adsorbate-free W (110) facet, surface W atom (bonded to H and 10 W, and to N of the adsorbate; 0.1 Å above the adsorbate-free surface's top heavy atom) beside the adsorbed product of the step N2H4 → NHNH2* + H* (N2H4 dissociates at a bond to H), at a coverage of 0.88/nm² by r²SCAN+rVV10 (remark: the product may have lower forms) -> bond distance R(W–H) 1.91 angstrom, smallest bonded W–W distance 2.72 angstrom, maximum bond distance r_max(W–W) 3.17 angstrom, W–N bond length to the adsorbate 2.22 angstrom